[r2SCAN+rVV10] a free-standing (011) film of 12 cation layers cut from polar orthorhombic (Pca21) HfO2, polar axis c, bare (remark: this method missed its lab check; it may have no barrier to the lower form; only metastable): change from the bulk in the spacing between cation layers 1 and 2 (counted from the polarization's positive face) = -25.0 %, change from the bulk in the spacing between cation layers 2 and 3 (counted from the polarization's positive face) = 15.5 %, change from the bulk in the spacing between cation layers 3 and 4 (counted from the polarization's positive face) = -5.1 %, change from the bulk in the spacing between cation layers 4 and 5 (counted from the polarization's positive face) = 4.3 %, change from the bulk in the spacing between cation layers 6 and 7 (counted from the polarization's positive face) = 2.3 %